Compound  Space group  System  Theory  Result  measured
NbZrSi2  R-3m, #166  -  DFT-PBE  a-axis lattice constant 3.712 Å; c lattice constant 18.34 Å; density 5.470 g cm⁻³; avg. NN distance rNN 2.610 Å; closest atom–atom distance 2.587 Å  -
rhombohedral Ni3C  -  -  DFT-PBEsol  a-axis lattice constant 4.530 Å; c lattice constant 12.80 Å; density 8.236 g cm⁻³; avg. NN distance rNN 1.861 Å; closest atom–atom distance 1.861 Å  a = 4.553, c = 12.92 Å (rhombohedral, hexagonal axes); Ni3C (trigonal, R-3c): density = 7.957 g/cm³
ReMo3S8  Pmm2, #25  S-site Br (BrS) (site 1 of 4), doped with 3.12% bromine  PBE+D3(BJ)  a-axis lattice constant 3.131 Å; cell parameter along the b axis 12.13 Å; c lattice constant 5.456 Å; average of the 3 shortest interatomic distances from the doping site 2.599 Å; relative change in volume per atom 0.564 %  -
BiBr3  P-31m, #162  -  PBE+D3(BJ)  a-axis lattice constant 7.132 Å; c lattice constant 6.413 Å  -
Si5GeSn4  P1, #1  -  DFT-PBE  a-axis lattice constant 4.187 Å; cell parameter along the b axis 5.976 Å; c lattice constant 11.12 Å; density 4.335 g cm⁻³; avg. NN distance rNN 2.495 Å; average distance from Ge to its 4 nearest neighbors 2.550 Å  -
TiWC2  P-6m2, #187  -  DFT-PBEsol  a-axis lattice constant 3.579 Å; c lattice constant 4.233 Å; density 9.044 g cm⁻³; avg. NN distance rNN 2.066 Å; closest atom–atom distance 2.066 Å  -
InGaSn4P2  P-6m2  -  DFT-PBEsol  a-axis lattice constant 3.826 Å; c lattice constant 14.76 Å; density 6.403 g cm⁻³; avg. NN distance rNN 2.803 Å; average distance from Ga to its 6 nearest neighbors 2.877 Å  -
diamond (C)  -  Ge at a substitutional site (GeC), 1 out of 54  DFT-PBEsol  a-axis lattice constant 3.600 Å; average of the 4 shortest interatomic distances from the doping site 1.769 Å; relative change in volume per atom 3.671 %  -
AlGa3N2P2  P3m1, #156  N-site S (SN) (next to 1 Al and 3 Ga), doped with 25% sulfur  DFT-PBEsol  a-axis lattice constant 3.558 Å; c lattice constant 11.93 Å; average of the 4 shortest interatomic distances from the doping site 2.370 Å; relative change in volume per atom 7.680 %  -
Al5LiO8  Pmna, #53  -  DFT-PBEsol  a-axis lattice constant 5.632 Å; cell parameter along the b axis 5.587 Å; c lattice constant 7.896 Å; density 3.607 g cm⁻³; avg. NN distance rNN 1.828 Å; average distance from Li to its 6 nearest neighbors 2.021 Å  Al5LiO8 (ζ (cubic), Fd-3m): density = 3.61 g/cm³
Al6ZnPd  Pmmm, #47  -  DFT-PBEsol  a-axis lattice constant 2.860 Å; cell parameter along the b axis 5.596 Å; c lattice constant 7.705 Å  -
SnZnO3  C2/m, #12  Zn-site Sb (SbZn), 1 out of 6  DFT-PBE  a-axis lattice constant 12.10 Å; cell parameter along the b axis 3.272 Å; c lattice constant 8.239 Å; average of the 4 shortest interatomic distances from the doping site 2.150 Å; relative change in volume per atom 3.566 %  -
PdPt3Si4  Pm, #6  -  DFT-PBE  a-axis lattice constant 5.661 Å; cell parameter along the b axis 3.586 Å; c lattice constant 6.031 Å  -
TiMoSe4  P-6m2  -  r2SCAN+D3(BJ)  a-axis lattice constant 3.387 Å; c lattice constant 12.83 Å  -
Hf4C3N  R-3m, #166  C-site P (PC) (site 2 of 2), 1 out of 12  DFT-PBEsol  a-axis lattice constant 3.269 Å; c lattice constant 31.95 Å; average of the 6 shortest interatomic distances from the doping site 2.423 Å; relative change in volume per atom 2.499 %  -
ZrO2  P42/nmc, #137  -  DFT-PBEsol  a-axis lattice constant 3.584 Å; c lattice constant 5.177 Å; density 6.152 g cm⁻³; avg. NN distance rNN 2.074 Å; average distance from Zr to its 4 nearest neighbors 2.074 Å  a = 5.11 Å (tetragonal, face-centred fluorite-type cell), density = 6.1 g/cm³ (tetragonal)
SnMgO3  R32, #155  Sn-site Ga (GaSn), doped with 12.5% gallium  DFT-PBEsol  a-axis lattice constant 5.233 Å; c lattice constant 14.14 Å; average of the 6 shortest interatomic distances from the doping site 2.037 Å; relative change in volume per atom -1.224 %  -
Ga3PAs2  P3m1, #156  -  DFT-PBE  a-axis lattice constant 4.008 Å; c lattice constant 9.802 Å  -
PdPtSi2  P21/m, #11  -  DFT-PBE  a-axis lattice constant 5.647 Å; cell parameter along the b axis 3.561 Å; c lattice constant 6.077 Å; density 9.722 g cm⁻³; avg. NN distance rNN 2.451 Å; lattice parameter β (conventional cell) 90.12 deg  -
D019 Co3W  P63/mmc, #194  -  DFT-PBEsol  a-axis lattice constant 5.046 Å; c lattice constant 4.044 Å  a = 5.12, c = 4.12 Å (DO19)
TaYBe2Si2  P-3m1, #164  -  DFT-PBEsol  a-axis lattice constant 3.707 Å; c lattice constant 7.303 Å; density 6.572 g cm⁻³; avg. NN distance rNN 2.355 Å; closest atom–atom distance 2.144 Å  -
B2 NiAl  Pm-3m  -  DFT-PBEsol  a-axis lattice constant 2.862 Å; density 6.069 g cm⁻³; avg. NN distance rNN 2.478 Å; closest atom–atom distance 2.478 Å  a = 2.887 Å (B2), density = 5.86 g/cm³
GaIn3Se3S  P3m1, #156  -3% biaxial strain in the (0001) plane, indexed on the ordered cell  PBE+D3(BJ)  a-axis lattice constant 3.811 Å; c lattice constant 16.68 Å  -
wurtzite BeO  P63mc  -  DFT-PBE  a-axis lattice constant 2.713 Å; c lattice constant 4.407 Å; density 2.956 g cm⁻³; avg. NN distance rNN 1.657 Å; average distance from Be to its 4 nearest neighbors 1.659 Å  a = 2.7, c = 4.38 Å (wurtzite), density = 3.01 g/cm³ (theoretical density)